Calculated properties

* Nb3V8Ru (R3m), Ta substituting for Nb (next to 3 Nb, 1 Ru and 12 V), 16.7% Ta: r2SCAN+SOC DOS within ~0.4 eV of E_F 0.783 states/eV per atom
* YRuCo2Ga4 (R-3m), Sn incorporated on the Ga sublattice (Sn_Ga) (13-fold site), 1 in 16: PBEsol DOS within ~0.4 eV of E_F 0.576 states/eV per atom
* In7Sn2 (P-31m): r2SCAN DOS within ~0.4 eV of E_F 0.479 states/eV per atom
* CaInGe (P63/mmc): LDA DOS within ~0.4 eV of E_F 0.233 states/eV per atom